Calculated properties

InBi (P63/mmc)
functional: PBE+D3(BJ)
remark: doubtful
Fermi velocity averaged over the Fermi surface: 8.166 10⁵ m/s

orthorhombic AsNbPTa (Imm2, orthorhombic)
functional: PBEsol
remark: doubtful
Fermi velocity averaged over the Fermi surface: 3.289 10⁵ m/s

delafossite CoO2Pd (R-3m, rhombohedral)
functional: PBE
Fermi velocity averaged over the Fermi surface: 3.699 10⁵ m/s

tetragonal Bi2GaIn (P-4m2, tetragonal)
functional: LDA
Fermi velocity averaged over the Fermi surface: 6.701 10⁵ m/s

rhombohedral CoFe (R-3m, rhombohedral)
functional: PBEsol
Fermi velocity averaged over the Fermi surface: 2.676 10⁵ m/s
maximum local spin moment: 2.235 Bohr magnetons
expt.: CoFe (ordered CsCl type, Pm-3m): ordered moment 3.05 μB (for Fe, approximate)

hcp palladium
functional: r2SCAN
remark: doubtful
Fermi velocity averaged over the Fermi surface: 2.579 10⁵ m/s

tetragonal AgTi (P4/nmm, tetragonal)
functional: r2SCAN
remark: doubtful
Fermi velocity averaged over the Fermi surface: 4.549 10⁵ m/s

L10 CuNi
functional: LDA
Fermi velocity averaged over the Fermi surface: 2.849 10⁵ m/s